DFT results

According to r2SCAN with HSE06 band edges, vanadium at the Ti position in rutile titania (each chemical potential set to the energy per atom of the pure element) (remark: not checked against measurements) has an E$_{form}$ (E$_{F}$ at midgap) of 1.88 eV and a favoured charge state with the Fermi energy at the middle of the band gap of 1 e.

At the rev-vdW-DF2 with HSE06 band edges level, Co at the Zr position in m-zirconium dioxide (each chemical potential set to the energy per atom of the pure element) (remark: not checked against measurements) shows an E$_{form}$ (E$_{F}$ at midgap) of 8.96 eV and a favoured charge state with the Fermi energy at the middle of the band gap of -2 e.

At the r2SCAN with HSE06 band edges level, interstitial Cl in beta-MoSi2 (space group P6222) (with the pure elements as reservoirs) (remark: an unsure finite-size correction; a lower state may be missing; not checked against measurements) shows an E$_{form}$ (E$_{F}$ at midgap) of 8.99 eV and a favoured charge state with the Fermi energy at the middle of the band gap of 1 e.

According to r2SCAN+rVV10 with HSE06 band edges, Re at the Zn position in cubic zinc telluride (each chemical potential set to the energy per atom of the pure element) (remark: not checked against measurements) has an E$_{form}$ (E$_{F}$ at midgap) of 4.65 eV and a favoured charge state with the Fermi energy at the middle of the band gap of 0.00 e.

According to rev-vdW-DF2 with HSE06 band edges, Mo on Zr's site in Pb2ZrTiO6 (space group R3m) (with the pure elements as reservoirs) (remark: not checked against measurements) has an E$_{form}$ (E$_{F}$ at midgap) of 3.88 eV and a favoured charge state with the Fermi energy at the middle of the band gap of 2 e.

At the HSE06 level, Mo at the Ge position in rutile germania (each chemical potential set to the energy per atom of the pure element) (remark: a hybrid suits this metal reservoir poorly; not checked against measurements) shows an E$_{form}$ (E$_{F}$ at midgap) of -0.52 eV, a favoured charge state with the Fermi energy at the middle of the band gap of 1 e, a formation energy E$_{f}$ of the defect with charge +2 for a Fermi level at the top of the valence band of -3.16 eV, a formation energy E$_{f}$ of the defect with charge +1 for a Fermi level at the top of the valence band of -2.42 eV, a formation energy E$_{f}$ of the defect with charge 0 for a Fermi level at the top of the valence band of 0.04 eV and a formation energy E$_{f}$ of the defect with charge -1 for a Fermi level at the top of the valence band of 3.74 eV.

According to r2SCAN with HSE06 band edges, Bi at the Ga position in α-gallium(III) oxide (space group No. 167) (each chemical potential set to the energy per atom of the pure element) (remark: not checked against measurements) has an E$_{form}$ (E$_{F}$ at midgap) of 4.12 eV and a favoured charge state with the Fermi energy at the middle of the band gap of 1 e.

At the r2SCAN with HSE06 band edges level, Al at the Si position in sinoite (disilicon dinitride oxide) (each chemical potential set to the energy per atom of the pure element) (remark: not checked against measurements) shows an E$_{form}$ (E$_{F}$ at midgap) of -0.29 eV and a favoured charge state with the Fermi energy at the middle of the band gap of -1 e.